DFT results

orthorhombic ZrV2S [Cmcm] | PET-OMat-S (machine-learned potential) (remark: without LO-TO splitting) | highest zone-center phonon frequency 409 cm-1
CaZr4N5 [I4/m] | PET-OMat-S (machine-learned potential) (remark: without LO-TO splitting) | highest zone-center phonon frequency 554 cm-1
monoclinic Ru3Co4Ni [Pm] | MACE-MPA-0 (machine-learned potential) (remark: without LO-TO splitting) | highest zone-center phonon frequency 220 cm-1
trigonal Sc6C [P-31m] | PET-OMAD-S (machine-learned potential) (remark: without LO-TO splitting) | highest zone-center phonon frequency 489 cm-1